Calculated properties

With DFT-PBEsol, we obtain for Ga4 In1 N5 [Immm] a bulk modulus of 215 GPa.